When neutral V_Sc (site 2 of 2) in orthorhombic Sc3Te4 in Pbam, orthorhombic (supercell of 28 atoms) is calculated with r²SCAN+SOC, the average DOS within approximately ±0.4 eV of the Fermi level is 0.167 states/eV per atom. We ran r²SCAN+D3(BJ) on neutral V_In in orthorhombic InGa3Se4 in Pmm2, orthorhombic (32-atom supercell, referenced to the pure elements) (remark: doubtful: it includes the strain energy of another functional's geometry) and found that its defect formation energy is 2.53 eV. We ran HSE06 on the (10-10) surface of hexagonal CsMnBr3 in P63/mmc, hexagonal (6.5-Å-thick slab) (remark: not the ground state) and found that its mean NN distance is 2.884 Å, its distance between the top and bottom atomic planes of the slab is 4.190 Å and its minimum nearest-neighbour distance is 2.668 Å. When the (101) surface of MgY8S4 in I4/m (11.0 Å film) is calculated with HSE06 (remark: doubtful: it includes the strain energy of another functional's geometry), the E_surf is 1.17 J/m2. When trigonal BaFeTeO6 in P312, trigonal is calculated with MACE-MPA-0 (machine-learned potential), the softest optical mode frequency at q = 0 (negative if unstable) is 85.64 cm^-1. When neutral P_Ga (site 3 of 4) in trigonal InGa4BP6 in P3m1, trigonal (48-atom supercell, referenced to the pure elements) is calculated with r2SCAN, the defect formation energy is 3.10 eV. We ran GAM on the (010) surface of monoclinic Rb2CdZn2S4 in C2/m, monoclinic (7.7-Å-thick slab) (remark: doubtful: it includes the strain energy of another functional's geometry) and found that its E_surf is 0.42 J/m2. We ran HSE06 on Pb6S2SeTe3 in C2 and found that its unit-cell edge length a is 7.701 Å, its b is 13.39 Å and its unit-cell edge length c is 7.706 Å. We ran optB88-vdW on monoclinic Bi4SnSiO10 in Cm, monoclinic and found that its mh* (harmonic average over directions) is 1.436 m0. When Te_I (4-fold site) in triclinic RbMnI3 in P-1, triclinic (1/18 substitution) is calculated with evGW0@r²SCAN (remark: doubtful), the calculated max. energy gap near EF is 2.761 eV. We ran HSE06 on Ge_B (site 1 of 2) in YAB (YAl3B4O12) in R32, rhombohedral (1/8 substitution) and found that its unit-cell edge length a is 9.405 Å, its unit-cell edge length c is 7.225 Å, its ⟨d⟩ from the doped site to its 3 NNs is 1.733 Å and its atomic volume change ΔΩ/Ω0 is 2.760 %. When a neutral Ru vacancy in Ba3Ru4Ga4 in I-42m (33-atom cell, from the pure elements) is calculated with PBEsol, the defect formation energy is 0.40 eV. We ran HSE06 on Ni3Bi2Te2 in C2/m and found that its average DOS within approximately ±0.2 eV of the Fermi level is 0.466 states/eV per atom. We ran PBEsol on the (010) surface of monoclinic TaNbNi2Al4 in Cm, monoclinic (7.5-Å-thick slab) and found that its average DOS within approximately ±0.2 eV of the Fermi level is 0.768 states/eV per atom. When a sheet of AcFI2 is calculated with r2SCAN, the E_vac − E_CBM is 3.07 eV. We ran r2SCAN on the (110) surface of Y2InN in Cmcm (10.3 Å film) and found that its E_surf is 1.31 J/m2.